Computed values

Crystal	Space group	Method	Elastic stiffness constant C44 [GPa]	Poisson's ratio (Hill)	Longitudinal sound velocity vl (polycrystalline) [km/s]	Polycrystalline shear wave velocity [km/s]	Debye temperature ΘD from the average sound velocity [K]
Ag3Ti4	I4/mmm, No. 139	PET-OMat-S (machine-learned potential)	59.67	0.328	4.600	2.330	300.0